DFT results

calcium bismuth niobium oxide (Ca2BiNbO6) (P4/mmm); PBE; minimum optical phonon frequency ω_min at the Γ point (imaginary modes negative): -239.2 1/cm
BaSrTiSnO6 (Pmmm), at a pressure of 7.5 GPa; r²SCAN; minimum optical phonon frequency ω_min at the Γ point (imaginary modes negative): -148.5 1/cm
InAlS3 (P63/mmc), -1% uniaxial strain along [11-20]; PBEsol; minimum optical phonon frequency ω_min at the Γ point (imaginary modes negative): -38.24 1/cm
tin zinc selenide (SnZn2Se3) (Immm); MACE-MPA-0 (machine-learned potential); minimum optical phonon frequency ω_min at the Γ point (imaginary modes negative): -82.81 1/cm
CuAu-ordered Ga2SbAs (P-4m2); PBEsol; minimum optical phonon frequency ω_min at the Γ point (imaginary modes negative): 59.21 1/cm
magnesium tin oxide (Mg5SnO6) (C2/m); SevenNet-0 (machine-learned potential); minimum optical phonon frequency ω_min at the Γ point (imaginary modes negative): -33.42 1/cm
Zr2V intermetallic (P-6m2); SevenNet-0 (machine-learned potential); minimum optical phonon frequency ω_min at the Γ point (imaginary modes negative): -81.61 1/cm
Ag3Zn intermetallic (Pm-3m); PBE; minimum optical phonon frequency ω_min at the Γ point (imaginary modes negative): 93.99 1/cm